Simulation summary

[r2SCAN on HSE06 geometries] α-alumina [R-3c, #167], fluorine incorporated on the oxygen sublattice, charge 0, spin 1/2, about C2 symmetry, nucleus: Al with 1 F at 1.78 Å and 5 O at 1.85 to 1.97 Å, 2.96 Å from the atom with the most spin, mean of 2 alike (remark: this charge is never the stable one): e²qQ/h of ²⁷Al = -2.68 MHz, Voronoi atomic spin population ρ = 0.008 electrons
[DD-PBE0 on HSE06 geometries] wurtzite aluminum nitride [P6_3mc, #186], arsenic incorporated on the aluminum sublattice, charge -3, spin 1/2, about C1 symmetry, nucleus: Al with 4 N at 1.87 to 1.95 Å and 1 As at 2.52 Å, 2.52 Å from the atom with the most spin (remark: this charge is never the stable one): e²qQ/h of ²⁷Al = -4.61 MHz, Voronoi atomic spin population ρ = 0.088 electrons
[PBEsol on HSE06 geometries] diamond cubic silicon, defect pair of aluminum at a substitutional site and sulfur at a substitutional site, charge 0, spin 1/2, about Cs symmetry, nucleus: Al with 3 Si at 2.41 to 2.42 Å and 1 S at 2.43 Å, part of the defect, 4.07 Å from the atom with the most spin: e²qQ/h of ²⁷Al = 17.2 MHz, Voronoi atomic spin population ρ = 0.018 electrons
[hybrid DFT (HSE06)] 4H-silicon carbide, defect pair of aluminum incorporated on the silicon sublattice and a hydrogen interstitial, 4H polytype, charge -1, spin 1/2, on the quasi-cubic site of Si, about Cs symmetry, nucleus: Al with 4 C at 1.97 to 1.99 Å, part of the defect, 2.38 Å from the atom with the most spin (remark: this charge is never the stable one): e²qQ/h of ²⁷Al = -1.24 MHz, ηQ = 0.47, Voronoi atomic spin population ρ = 0.007 electrons, integrated s spin density inside the atomic PAW sphere = 0.003 electrons, Np↑ − Np↓ in the atom's PAW sphere = 0.003 electrons
[PBEsol on HSE06 geometries] alpha-quartz SiO2 [P3221], Al on Si's site next to interstitial F, charge -1, spin 1/2, about C1 symmetry, nucleus: Al with 4 O at 1.70 to 1.83 Å, part of the defect, 1.83 Å from the atom with the most spin: e²qQ/h of ²⁷Al = 10.9 MHz, Voronoi atomic spin population ρ = -0.001 electrons
[PBEsol on HSE06 geometries] monoclinic IGZO (InGaZnO4) [P2/m, #10], defect pair of aluminum incorporated on the gallium sublattice and a zinc vacancy defect, Ga and Zn ordered in rows, charge -1, spin 1/2, about C1 symmetry, nucleus: Al with 5 O at 1.81 to 1.99 Å, part of the defect, 3.98 Å from the atom with the most spin (remark: this charge is never the stable one): e²qQ/h of ²⁷Al = 1.84 MHz, Voronoi atomic spin population ρ = 0.000 electrons